DFT results

Crystal & Symmetry & Case & Functional & Remark & Result \\
\hline
α-cristobalite SiO2(101) with 4.9 NH2 per nm² & - & band of the rock of CH2 bonded to C and N (mixed with the rock of CH3 bonded to C; rock of CH3 bonded to N; the higher in wavenumber of 2 such; one mode per cell) at the reacting site after the step N-H* + Hf(NEtMe)4 → N-Hf(NEtMe)3* + HNEtMe, 1.6 nm² cell & rev-vdW-DF2 & such values missed their lab check in r2SCAN+rVV10; one of several forms of this termination; the product may have lower forms & harmonic vibrational frequency 1129 cm⁻¹ \\
hydroxylated α-Al2O3(0001) with a bridging OH density of 15.3 nm⁻² & - & band of the O-H stretch of hydrogen-bonded OH bonded to two Al (the lower in wavenumber of 2 such; one mode per cell) at the reacting site after the step O-H* + O-MoF5* → (O)2MoF4* + HF (earlier: MoF6 binds at O-H and loses F as HF), A_cell = 1.4 nm² & r²SCAN+rVV10 & such values missed their lab check in r2SCAN+rVV10; the product may have lower forms & harmonic vibrational frequency 3587 cm⁻¹; harmonic frequency with H replaced by D 2612 cm⁻¹ \\
OH/H-terminated Si(100)-(2×1) (one of each per dimer, all OH on the same side of the dimer row) & - & band of the rock of CH2 bonded to C and N (mixed with the rock of CH3 bonded to C; rock of CH3 bonded to N; the higher in wavenumber of 2 such; one mode per cell) at the reacting site after the step O-H* + Hf(NEtMe)4 → O-Hf(NEtMe)3* + HNEtMe, A_cell = 1.2 nm² & rev-vdW-DF2 & the product may have lower forms & harmonic vibrational frequency 1123 cm⁻¹ \\
hydroxyl-terminated monoclinic HfO2(-111) with 2.3 terminal and 2.3 bridged OH per nm² & - & band of the rock of CH3 bonded to Si (the highest in wavenumber of 3 such; 3 modes per cell) at the reacting site after the step O-H* + SiMe3Cl → O-SiMe3* + HCl, A_cell = 1.3 nm² & rev-vdW-DF2 & such values missed their lab check in r2SCAN+rVV10; the product may have lower forms & intensity-weighted harmonic frequency ΣI_iω_i/ΣI_i 835 cm⁻¹ \\
monoclinic ZrO2 & P21/c & Ge on Zr's site next to N on O's site, charge +3, at a 3-fold site of O, C1 symmetry, local vibrational mode: the only one & RPBE at r²SCAN's lattice & its lab check passed, but had no case like this & harmonic frequency 970 cm⁻¹ \\
Cl-terminated Si0.5Ge0.5(100)-(2×1) (one Cl per dimer atom) & - & band of the Si-Cl stretch of Cl bonded to Si (mixed with the motion of the slab's own bonds; 4 modes per cell), A_cell = 1.2 nm² & r²SCAN+rVV10 & one random arrangement of the alloy & intensity-weighted harmonic frequency ΣI_iω_i/ΣI_i 567 cm⁻¹ \\
4H-SiC & P63mc & Si on C's site next to interstitial O, 4H polytype, charge 0, C1 symmetry, local vibrational mode: the highest of 3 found about its light atoms, an asymmetric Si-O-Si stretch & RPBE at r²SCAN's lattice & the structure changed as it relaxed & harmonic frequency 1151 cm⁻¹ \\
wurtzite ZnO & P63mc & P on Zn's site, charge +3, C3v symmetry, local vibrational mode: the 3rd highest of 3 found about its light atoms, mostly of atoms other than the defect's P & HSE06 at r²SCAN's lattice & its lab check passed, but had no case like this; further local modes may be missing & harmonic frequency 890 cm⁻¹ \\
CaF2 & Fm-3m & O on F's site next to interstitial H, charge 0, C3v symmetry, local vibrational mode: the highest of 2, mainly a stretch of O-H & PBEsol at r²SCAN's lattice & - & harmonic frequency 3621 cm⁻¹ \\
gaseous BeF2 & - & name: beryllium difluoride & ωB97X-D3(BJ) & - & harm. freq. (mode 1/4, ascending) 351 cm⁻¹; harm. freq. (mode 2/4, ascending) 359 cm⁻¹; harm. freq. (mode 3/4, ascending) 717 cm⁻¹; harm. freq. (mode 4/4, ascending) 1555 cm⁻¹ \\
gaseous TeI3⁺ & - & singlet, cation of: tellurium triiodide & ωB97X-D3(BJ) & - & harm. freq. (mode 1/6, ascending) 62 cm⁻¹; harm. freq. (mode 2/6, ascending) 63 cm⁻¹; harm. freq. (mode 3/6, ascending) 84 cm⁻¹; harm. freq. (mode 4/6, ascending) 230 cm⁻¹; harm. freq. (mode 5/6, ascending) 244 cm⁻¹; harm. freq. (mode 6/6, ascending) 244 cm⁻¹ \\
beta-silicon nitride & - & Ti–H complex (Ti_Si–H_i), charge -1, Cs symmetry, local vibrational mode: the 2nd highest of 8 & HSE06 at r²SCAN's lattice & - & harmonic frequency 1646 cm⁻¹ \\
gaseous ScBr3⁻ & - & doublet, anion of: scandium tribromide & ωB97X-D3(BJ) & - & harm. freq. (mode 1/6, ascending) 52 cm⁻¹; harm. freq. (mode 2/6, ascending) 53 cm⁻¹; harm. freq. (mode 3/6, ascending) 74 cm⁻¹; harm. freq. (mode 4/6, ascending) 171 cm⁻¹; harm. freq. (mode 5/6, ascending) 316 cm⁻¹; harm. freq. (mode 6/6, ascending) 316 cm⁻¹ \\
gaseous InHFCl⁺ & - & doublet, cation of: chlorofluorohydridoindium & ωB97X-D3(BJ) & - & harm. freq. (mode 1/6, ascending) 66 cm⁻¹; harm. freq. (mode 2/6, ascending) 179 cm⁻¹; harm. freq. (mode 3/6, ascending) 443 cm⁻¹; harm. freq. (mode 4/6, ascending) 450 cm⁻¹; harm. freq. (mode 5/6, ascending) 686 cm⁻¹; harm. freq. (mode 6/6, ascending) 2079 cm⁻¹ \\
gaseous CrBr3 & - & name: chromium tribromide & ωB97X-D3(BJ) & - & harm. freq. (mode 1/6, ascending) 59 cm⁻¹; harm. freq. (mode 2/6, ascending) 66 cm⁻¹; harm. freq. (mode 3/6, ascending) 67 cm⁻¹; harm. freq. (mode 4/6, ascending) 241 cm⁻¹; harm. freq. (mode 5/6, ascending) 405 cm⁻¹; harm. freq. (mode 6/6, ascending) 406 cm⁻¹ \\
gaseous PdO2 & - & name: palladium dioxide & ωB97X-D3(BJ) & a ground state's spin is unsure & harm. freq. (mode 1/4, ascending) 141 cm⁻¹; harm. freq. (mode 2/4, ascending) 162 cm⁻¹; harm. freq. (mode 3/4, ascending) 574 cm⁻¹; harm. freq. (mode 4/4, ascending) 670 cm⁻¹ \\